orthorhombic AsGa8Sb7 in Amm2, neutral antisite arsenic on the antimony sublattice (site 3 of 4), 32-atom simulation cell, with respect to the elemental phases | DFT (PBEsol) | formation enthalpy: -0.3 eV
orthorhombic potassium lithium arsenide (K2LiAs) in Cmcm, neutral antisite arsenic on the lithium sublattice, 32-atom simulation cell, with respect to the elemental phases | DFT (PBEsol) | formation enthalpy: 0.6 eV
orthorhombic magnesium cadmium tin oxide (MgCd2SnO4) in Amm2, neutral antisite cadmium on the magnesium sublattice, 32-atom simulation cell, with respect to the elemental phases | PET-OMat-S+D3(BJ) (machine-learned potential) (remark: doubtful: a label or description may not fit the structure that was computed) | formation enthalpy: 3.3 eV
orthorhombic intermetallic MoCuAl2 in Cmmm, neutral nitrogen at an interstitial site, 32-atom simulation cell, with respect to the elemental phases | PET-MAD-S 1.6 (machine-learned potential) | formation enthalpy: -0.1 eV
orthorhombic intermetallic NbRu3Ni2Al4 in Amm2, neutral niobium vacancy, 40-atom simulation cell, with respect to the elemental phases | r2SCAN meta-GGA | formation enthalpy: 1.7 eV
Sc6Pd5In in C2/m, neutral Pd vacancy (site 1 of 3), 24-atom cell, from the pure elements | DFT (PBEsol) | formation enthalpy: 2.2 eV
MgCdZn2O4 in I-42m, neutral Mg vacancy, 32-atom cell, from the pure elements | MACE-MPA-0 (machine-learned potential) | formation enthalpy: 7.2 eV
monoclinic Cd2S2SeZn in Cm, neutral selenium vacancy (site 2 of 2), 24-atom simulation cell, with respect to the elemental phases | WC (remark: doubtful: it includes the strain energy of another functional's geometry) | formation enthalpy: 2.6 eV
orthorhombic tungsten molybdenum vanadium telluride (WMo2VTe8) in Pmm2, neutral tellurium vacancy (site 3 of 4), 24-atom simulation cell, with respect to the elemental phases | r2SCAN+rVV10 (remark: doubtful: the cell, or its vacuum, may be too small for this result) | formation enthalpy: 2.0 eV
monoclinic tantalum indium selenide (Ta3In2Se6) in C2, neutral indium vacancy, 33-atom simulation cell, with respect to the elemental phases | PET-OMat-S (machine-learned potential) | formation enthalpy: -0.3 eV
YNiCuSi2 in I-4m2, neutral Cu-on-Ni antisite, 25-atom cell, from the pure elements | r2SCAN meta-GGA | formation enthalpy: 0.5 eV
monoclinic Mo3S5Se5W2 in Cm, neutral antisite selenium on the molybdenum sublattice (next to 1 S and 5 Se), 30-atom simulation cell, with respect to the elemental phases | optB88-vdW (remark: doubtful: it includes the strain energy of another functional's geometry) | formation enthalpy: 5.5 eV
trigonal intermetallic Ni5AgIn9 in P31m, neutral indium vacancy (next to 1 Ag, 6 In and 5 Ni), 30-atom simulation cell, with respect to the elemental phases | PET-OMat-S (machine-learned potential) | formation enthalpy: 1.3 eV
cubic AsF6NaRb2 in Fm-3m, neutral arsenic vacancy, 40-atom simulation cell, with respect to the elemental phases | DFT (PBEsol) (remark: doubtful) | formation enthalpy: 4.7 eV
TiV5Sb2 in P-4m2, neutral V-on-Ti antisite, 32-atom cell, from the pure elements | MACE-MPA-0 (machine-learned potential) | formation enthalpy: 0.4 eV
cubic barium zirconium sulfide (Ba6ZrS8) in Fm-3m, neutral sulfur vacancy (6-fold site), 30-atom simulation cell, with respect to the elemental phases | MS1 (remark: doubtful: it includes the strain energy of another functional's geometry) | formation enthalpy: 5.0 eV
rhombohedral C7GeSi6Sn2 in R3m, neutral carbon vacancy (site 6 of 7), 48-atom simulation cell, with respect to the elemental phases | SCAN+rVV10 (remark: doubtful: it includes the strain energy of another functional's geometry) | formation enthalpy: 3.7 eV
IrCu2Al9 in P4/mmm, neutral Al vacancy (site 3 of 4), 48-atom cell, from the pure elements | r2SCAN meta-GGA | formation enthalpy: 0.7 eV
tetragonal intermetallic Ti3Mo2Co in P4/mmm, neutral molybdenum vacancy, 24-atom simulation cell, with respect to the elemental phases | r2SCAN meta-GGA | formation enthalpy: 1.8 eV
triclinic Al3AsPSb in P1, neutral aluminum vacancy (site 2 of 6), 48-atom simulation cell, with respect to the elemental phases | PET-OMat-S (machine-learned potential) | formation enthalpy: 2.9 eV
monoclinic intermetallic LaZn5Ga7 in C2, neutral zinc vacancy (next to 7 Ga and 3 Zn), 26-atom simulation cell, with respect to the elemental phases | HSE06 hybrid DFT (remark: doubtful: it includes the strain energy of another functional's geometry) | formation enthalpy: -0.3 eV
orthorhombic Mg4STe3 in Pmm2, neutral sulfur vacancy, 32-atom simulation cell, with respect to the elemental phases | MS1 (remark: doubtful: it includes the strain energy of another functional's geometry) | formation enthalpy: 4.5 eV
Sc3Te4 in Cmmm, neutral Sc vacancy (site 2 of 2), 28-atom cell, Sc-rich | DFT (PBEsol) | formation enthalpy: 2.0 eV
tetragonal lithium yttrium sulfide (LiYS2) in I4_1/amd, neutral yttrium vacancy, 32-atom simulation cell, with respect to the elemental phases | HSE06 hybrid DFT (remark: doubtful: it includes the strain energy of another functional's geometry) | formation enthalpy: 10.8 eV